Computed values

Q: What does r2SCAN meta-GGA give for GaCo2Tm6 (Immm)?
A: The 4p-projected electron count per Ga site in the occupied bands is 2.6 and the centre of gravity of the occupied Ga 4p states with respect to the Fermi energy is -1.83 eV.

Q: What does r2SCAN meta-GGA give for In2Pd (Fm-3m)?
A: The 4d-projected electron count per Pd site in the occupied bands is 9.3, the centre of gravity of the occupied Pd 4d states with respect to the Fermi energy is -3.42 eV, the 5s-projected electron count per In site in the occupied bands is 1.1, the centre of gravity of the occupied In 5s states with respect to the Fermi energy is -5.72 eV, the 5p-projected electron count per In site in the occupied bands is 1.9 and the centre of gravity of the occupied In 5p states with respect to the Fermi energy is -3.19 eV.

Q: What does r2SCAN meta-GGA give for Hf2TiNi2Pd2As4 (Pm)?
A: The 4d-projected electron count per Pd site in the occupied bands is 9.2, the centre of gravity of the occupied Pd 4d states with respect to the Fermi energy is -3.79 eV, the 4s-projected electron count per As site in the occupied bands is 1.6, the centre of gravity of the occupied As 4s states with respect to the Fermi energy is -12.18 eV, the 4p-projected electron count per As site in the occupied bands is 3.8 and the centre of gravity of the occupied As 4p states with respect to the Fermi energy is -4.37 eV.

Task: estimate the r2SCAN meta-GGA result for PbOHBr (Pnma).
Answer: 6s-projected electron count per Pb site in the occupied bands 1.9, occupied Pb 6s band centre relative to the VBM -5.73 eV, 6p-projected electron count per Pb site in the occupied bands 1.0, occupied Pb 6p band centre relative to the VBM -2.50 eV, 2p-projected electron count per O site in the occupied bands 4.9 and occupied O 2p band centre relative to the VBM -3.37 eV

Q: What does r2SCAN meta-GGA give for NbSrTeO6 (P-31c)?
A: The 2p-projected electron count per O site in the occupied bands is 4.9 and the centre of gravity of the occupied O 2p states with respect to the Fermi energy is -4.89 eV.

Q: What does r²SCAN+rVV10 give for CeTlK2Se4 (P2/m)?
A: The 3p-projected electron count per K site in the occupied bands is 6.0, the centre of gravity of the occupied K 3p states with respect to the Fermi energy is -13.95 eV, the 6s-projected electron count per Tl site in the occupied bands is 1.3, the centre of gravity of the occupied Tl 6s states with respect to the Fermi energy is -6.13 eV, the 6p-projected electron count per Tl site in the occupied bands is 1.4 and the 5d-projected electron count per Ce site in the occupied bands is 1.9.

Q: What does r²SCAN+U+rVV10 give for Sn5MnCl12 (C2/m)?
A: The 3d-projected electron count per Mn site in the occupied bands is 5.2, the occupied Mn 3d band centre relative to the VBM is -3.11 eV, the 5s-projected electron count per Sn site in the occupied bands is 2.0, the occupied Sn 5s band centre relative to the VBM is -4.53 eV, the 5p-projected electron count per Sn site in the occupied bands is 1.3 and the 3p-projected electron count per Cl site in the occupied bands is 5.5.

Task: estimate the r2SCAN meta-GGA result for Ir2Sc2La (I4/mmm).
Answer: 5d-projected electron count per Ir site in the occupied bands 8.1 and centre of gravity of the occupied Ir 5d states with respect to the Fermi energy -2.69 eV

Q: What does r2SCAN meta-GGA give for Ga5Zn3Y2 (Ibam)?
A: The 4d-projected electron count per Y site in the occupied bands is 2.3, the centre of gravity of the occupied Y 4d states with respect to the Fermi energy is -2.68 eV, the 3d-projected electron count per Zn site in the occupied bands is 9.9, the centre of gravity of the occupied Zn 3d states with respect to the Fermi energy is -8.13 eV, the 4s-projected electron count per Ga site in the occupied bands is 1.2 and the centre of gravity of the occupied Ga 4s states with respect to the Fermi energy is -7.22 eV.

Q: What does r2SCAN meta-GGA give for In4Pd5Sr2 (Fmmm)?
A: The 4d-projected electron count per Pd site in the occupied bands is 9.4, the centre of gravity of the occupied Pd 4d states with respect to the Fermi energy is -3.01 eV, the 5s-projected electron count per In site in the occupied bands is 1.3, the centre of gravity of the occupied In 5s states with respect to the Fermi energy is -5.90 eV, the 5p-projected electron count per In site in the occupied bands is 2.2 and the centre of gravity of the occupied In 5p states with respect to the Fermi energy is -2.72 eV.

Q: What does r2SCAN meta-GGA give for PrPt (Pnma)?
A: The 5d-projected electron count per Pr site in the occupied bands is 2.1, the centre of gravity of the occupied Pr 5d states with respect to the Fermi energy is -2.64 eV, the 5d-projected electron count per Pt site in the occupied bands is 9.0 and the centre of gravity of the occupied Pt 5d states with respect to the Fermi energy is -3.26 eV.

Q: What does r2SCAN meta-GGA give for Ga4IrRh2La (R-3m)?
A: The 5d-projected electron count per Ir site in the occupied bands is 8.1, the centre of gravity of the occupied Ir 5d states with respect to the Fermi energy is -3.19 eV, the 4s-projected electron count per Ga site in the occupied bands is 1.1, the centre of gravity of the occupied Ga 4s states with respect to the Fermi energy is -7.11 eV, the 4p-projected electron count per Ga site in the occupied bands is 2.0 and the centre of gravity of the occupied Ga 4p states with respect to the Fermi energy is -3.69 eV.

Task: estimate the r²SCAN+rVV10 result for SnCuYTeSe2 (Cmcm).
Answer: 5s-projected electron count per Te site in the occupied bands 1.7, occupied Te 5s band centre relative to the VBM -11.33 eV, 5p-projected electron count per Te site in the occupied bands 4.6, occupied Te 5p band centre relative to the VBM -2.76 eV, 4p-projected electron count per Se site in the occupied bands 4.7 and occupied Se 4p band centre relative to the VBM -3.09 eV

Task: estimate the r2SCAN meta-GGA result for AgCu2Pd8 (C2/m).
Answer: 4d-projected electron count per Pd site in the occupied bands 9.3, centre of gravity of the occupied Pd 4d states with respect to the Fermi energy -2.42 eV, 3d-projected electron count per Cu site in the occupied bands 9.8, centre of gravity of the occupied Cu 3d states with respect to the Fermi energy -1.95 eV, 4d-projected electron count per Ag site in the occupied bands 9.8 and centre of gravity of the occupied Ag 4d states with respect to the Fermi energy -4.24 eV

Task: estimate the r²SCAN+U result for VAlGaF6 (P312).
Answer: 3d-projected electron count per V site in the occupied bands 3.4, occupied V 3d band centre relative to the VBM -0.70 eV, 2p-projected electron count per F site in the occupied bands 5.7 and occupied F 2p band centre relative to the VBM -6.39 eV

Task: estimate the r2SCAN meta-GGA result for CuNiFe (P4/nmm).
Answer: 3d-projected electron count per Fe site in the occupied bands 6.7, centre of gravity of the occupied Fe 3d states with respect to the Fermi energy -2.82 eV, 3d-projected electron count per Ni site in the occupied bands 8.9, centre of gravity of the occupied Ni 3d states with respect to the Fermi energy -1.93 eV, 3d-projected electron count per Cu site in the occupied bands 9.8 and centre of gravity of the occupied Cu 3d states with respect to the Fermi energy -3.03 eV